Calculated properties

- amorphous InGaZnO4 cooled from the melt at 270 K/ps, O atom (bonded to 2 In, 1 Ga and 1 Zn at 1.92 to 2.24 Å), quenched structure 7, no defects: DFT-r2SCAN (remark: such values missed their lab check; a learned potential made the glass) quadrupole coupling C_Q of ¹⁷O 1.88 MHz, field-gradient asymmetry η 0.65